1. Ru2Hg2O7 [Fd-3m]: GGA-PBEsol (remark: doubtful: it includes the strain energy of another functional's geometry) enthalpy of formation -0.80 eV/atom
2. Li2VNbO6 [R-3]: GGA-PBE enthalpy of formation -2.37 eV/atom